DFT results

* CsSi (cesium monosilicide) in C2/c: r2SCAN+rVV10 energy of formation -0.18 eV per atom